Computed values

4H-SiC [P63mc], As on Si's site next to Mg on Si's site, 4H polytype, charge +1, spin 1, on the hexagonal site of Si and the quasi-cubic site of Si, about Cs symmetry, nucleus: C with 4 Si at 1.88 to 1.89 Å, 2.88 Å from the atom with the most spin, mean of 2 alike | DD-PBE0 on HSE06 geometries | A$_{iso}$(¹³C): 6.63 MHz | b(¹³C) (where A∥ = a + 2b): 3.37 MHz | spin density integrated over the atom's Voronoi cell: 0.061 electrons
cubic C [Fd$\bar{3}$m, No. 227], substitutional Be dopant, charge 0, spin 1, about Cs symmetry, nucleus: C with 3 C at 1.50 to 1.51 Å and 1 Be at 1.74 Å, with the most spin, mean of 2 alike | HSE06 | A$_{iso}$(¹³C): 38.6 MHz | b(¹³C) (where A∥ = a + 2b): 22.2 MHz | spin density integrated over the atom's Voronoi cell: 0.361 electrons | N$_s$↑ − N$_s$↓ in the atom's PAW sphere: 0.018 electrons | p-orbital spin population in the atom's PAW sphere: 0.241 electrons